AlNiCoTi(110) slab [P4mm, No. 99], 8.4 Å film; PBE; average nearest-neighbor distance ⟨dNN⟩ 2.450 angstrom; slab thickness between the outermost nuclei 6.484 angstrom; min. internuclear distance 2.328 angstrom
Mo [Im-3m], (111) surface, 3.6 Å film; PBEsol; average nearest-neighbor distance ⟨dNN⟩ 2.477 angstrom; slab thickness between the outermost nuclei 2.305 angstrom; min. internuclear distance 2.305 angstrom
Al2BiLaO6(100) slab [I-42m, No. 121], 5.4 Å film; PBE; average nearest-neighbor distance ⟨dNN⟩ 1.925 angstrom; slab thickness between the outermost nuclei 4.455 angstrom; min. internuclear distance 1.770 angstrom
Pt2Si(010) slab [Pnma, No. 62], 3.6 Å film; PBEsol; average nearest-neighbor distance ⟨dNN⟩ 2.375 angstrom; slab thickness between the outermost nuclei 2.060 angstrom; min. internuclear distance 2.367 angstrom
ordered AlSe0.5S0.5(100) slab [Pmn2_1, No. 31], 7.5 Å film; PBE; average nearest-neighbor distance ⟨dNN⟩ 2.311 angstrom; slab thickness between the outermost nuclei 6.651 angstrom; min. internuclear distance 2.209 angstrom
Al3Zn2(001) slab [Immm, No. 71], 21.2 Å film; PBEsol; average nearest-neighbor distance ⟨dNN⟩ 2.765 angstrom; slab thickness between the outermost nuclei 19.62 angstrom; min. internuclear distance 2.736 angstrom
AgCs2F4(001) slab [I4/mmm, No. 139], 22.2 Å film; PBE; average nearest-neighbor distance ⟨dNN⟩ 2.470 angstrom; slab thickness between the outermost nuclei 19.17 angstrom; min. internuclear distance 2.180 angstrom
AlAs, (110) film, about 8 Å thick, with P for the outermost As; PBEsol; average nearest-neighbor distance ⟨dNN⟩ 2.375 angstrom; geometric thickness (center to center of the outermost atoms) 6.216 angstrom; distance from a substituent to the closest unsubstituted atom of the slab 2.354 angstrom
NiPtSi2(010) slab [Pmc2_1, No. 26], 5.9 Å film; PBE; average nearest-neighbor distance ⟨dNN⟩ 2.323 angstrom; slab thickness between the outermost nuclei 4.595 angstrom; min. internuclear distance 2.299 angstrom
BiLa, thin film exposing the (001) face, about 10 Å thick, with Y for the outermost La; PBE; average nearest-neighbor distance ⟨dNN⟩ 3.200 angstrom; geometric thickness (center to center of the outermost atoms) 6.701 angstrom; distance from a substituent to the closest unsubstituted atom of the slab 3.063 angstrom
ordered Mg0.5Zn0.5O(100) slab [Pmmn, No. 59], 4.6 Å film; PBE; average nearest-neighbor distance ⟨dNN⟩ 2.086 angstrom; slab thickness between the outermost nuclei 2.995 angstrom; min. internuclear distance 2.039 angstrom
HfTiSi4 [Amm2], (010) surface, 5.4 Å film; PBE; average nearest-neighbor distance ⟨dNN⟩ 2.522 angstrom; slab thickness between the outermost nuclei 3.918 angstrom; min. internuclear distance 2.378 angstrom
ordered In0.5Ga0.5Se [Cm, No. 8], 2D slab, 1 layer; PBE+D3(BJ); average nearest-neighbor distance ⟨dNN⟩ 2.535 angstrom; geometric thickness (center to center of the outermost atoms) 5.329 angstrom; lattice parameter a 3.892 angstrom; cell length b 20.27 angstrom
SnHfSe4 [C2/m, No. 12], 2D slab, 1 layer; PBE+D3(BJ); average nearest-neighbor distance ⟨dNN⟩ 2.689 angstrom; geometric thickness (center to center of the outermost atoms) 3.205 angstrom; lattice parameter a 3.714 angstrom; cell length b 6.694 angstrom
ordered ReNi2Ga0.5Al0.5(100) slab [C2/m, No. 12], 3.5 Å film; PBEsol; average nearest-neighbor distance ⟨dNN⟩ 2.367 angstrom; slab thickness between the outermost nuclei 3.131 angstrom; min. internuclear distance 2.318 angstrom
In2Zn(101) slab [I4/mcm, No. 140], 10.8 Å film; PBE; average nearest-neighbor distance ⟨dNN⟩ 2.868 angstrom; slab thickness between the outermost nuclei 9.473 angstrom; min. internuclear distance 2.689 angstrom